Calculated properties

[DFT-PBEsol] HfMoSi2 [Pmm2]: density of states N(E) averaged over approximately EF ± 0.2 eV = 0.438 states/eV per atom, average Fermi velocity = 5.588 10⁵ m/s
[DFT-PBEsol] CoZnSi2As2 [R3m]: density of states N(E) averaged over approximately EF ± 0.2 eV = 0.464 states/eV per atom
[WC] hexagonal YFe3GaBi [P-6m2] (remark: not the ground state): density of states N(E) averaged over approximately EF ± 0.2 eV = 0.905 states/eV per atom, DOS spin polarization near EF = -13.63 %, maximum local spin moment = 1.917 μ_B
[r²SCAN+rVV10] trigonal ordered Zr0.5Ti0.5Br1.5Cl1.5 [P31m], +1% (0001) biaxial strain: density of states N(E) averaged over approximately EF ± 0.2 eV = 0.385 states/eV per atom, DOS spin polarization near EF = 79.37 %, maximum local spin moment = 0.478 μ_B
[AM05] eta2-AlCu [C2/m], +2.4% biaxial strain in the (100) plane, other dimensions held: density of states N(E) averaged over approximately EF ± 0.2 eV = 0.224 states/eV per atom
[DFT-PBE] CdSnN2 [P3m1], on the lattice of ZnSnN2: density of states N(E) averaged over approximately EF ± 0.2 eV = 0.153 states/eV per atom, average Fermi velocity = 1.902 10⁵ m/s
[DFT (r2SCAN)] orthorhombic CoNiB [Ima2]: density of states N(E) averaged over approximately EF ± 0.2 eV = 0.737 states/eV per atom, DOS spin polarization near EF = -49.31 %, maximum local spin moment = 1.259 μ_B
[LDA (VWN)] monoclinic IrCo5 [C2/m], under uniaxial strain of +1.5% in the [100] direction, other dimensions fixed: density of states N(E) averaged over approximately EF ± 0.2 eV = 1.462 states/eV per atom, DOS spin polarization near EF = -29.27 %, maximum local spin moment = 1.745 μ_B
[DFT-PBEsol] NiCu [P-6m2] (remark: doubtful): density of states N(E) averaged over approximately EF ± 0.2 eV = 0.842 states/eV per atom
[DFT-PBE] AuCu3-type YSn3 [Pm-3m] (remark: doubtful): density of states N(E) averaged over approximately EF ± 0.2 eV = 0.510 states/eV per atom, average Fermi velocity = 6.882 10⁵ m/s
[DFT (r2SCAN)] orthorhombic W2IrPt [Pmm2], +1% uniaxial deformation along [010]: density of states N(E) averaged over approximately EF ± 0.2 eV = 0.456 states/eV per atom, average Fermi velocity = 5.780 10⁵ m/s, elastic strain energy = 2.534 meV/atom, uniaxial stress (+ tensile, − compressive) = 5.502 GPa
[DFT (LDA)] trigonal CdCuO2 [P3m1], +0.8% uniaxial deformation along [0001]: density of states N(E) averaged over approximately EF ± 0.2 eV = 0.728 states/eV per atom, maximum local spin moment = 0.002 μ_B
[DFT (LDA)] RhCu2 [P-3m1]: density of states N(E) averaged over approximately EF ± 0.2 eV = 0.839 states/eV per atom
[DFT-PBEsol] monoclinic VFeB8 [P2/m]: density of states N(E) averaged over approximately EF ± 0.2 eV = 0.262 states/eV per atom, DOS spin polarization near EF = -23.08 %, maximum local spin moment = 0.185 μ_B
[DFT-PBE] Sn2STe [Pm], on the lattice of Ge2STe: density of states N(E) averaged over approximately EF ± 0.2 eV = 0.139 states/eV per atom
[DFT (LDA)] BaLaTi2O6 [Fm-3m]: density of states N(E) averaged over approximately EF ± 0.2 eV = 0.246 states/eV per atom, G_VRH = 112.6 GPa, Hill Young's modulus EH = 286.1 GPa, elastic stiffness c11 = 378.4 GPa, elastic stiffness c12 = 122.0 GPa, elastic stiffness c44 = 103.3 GPa